DFT results

crystal, symmetry, theory, result
Ga2MgTe4, P21, r2SCAN+rVV10, density 4.95 g/cm³; energy above competing phases 56 meV/atom; cohesive energy 3.07 eV/atom
Ag4Li2O3, C2/m, HSE06 hybrid DFT, calculated band gap 2.0 eV
AuSTl, Cmcm, vdW-DF3-opt2, net moment 0.0 μB/atom
C7Cs2N10, P1, r2SCAN+rVV10, volume 15 Å³/atom
BeCO3, P213, HSE06 hybrid DFT, calculated band gap 7.8 eV
AsB3O6, Pnn2, HSE06 hybrid DFT, calculated least direct gap 5.79 eV
LaTa2, Fd-3m, GGA-PBE, density 11.94 g/cm³; energy above competing phases 347 meV/atom; cohesive energy 6.49 eV/atom; states at Fermi level 1.21 per eV per atom
F6FeOSb, Cc, r2SCAN+U, largest atomic moment 4.04 μB; magnetisation 0.00 T; lead of parallel spins over the best other order -5 meV per magnetic atom
SO3Cl2, P21, rev-vdW-DF2, energy of formation -0.7 eV/atom
BN2S2OF7, P21/m, r2SCAN+D4, density 2.45 g/cm³; energy above competing phases 256 meV/atom
F4InNa, P21/c, HSE06 hybrid DFT, energy of formation -2.8 eV/atom
K2NiF4-type CoF4K2, -, r2SCAN+U, net moment 0.0 μB/atom